Formula	Symmetry	Functional	Result
InCdCl3	Pnma	r2SCAN+rVV10	enthalpy of formation -1.27 eV atom⁻¹
N4H16HgBr6	P4/mnc	r2SCAN+rVV10	conduction-band effective mass 0.46 m0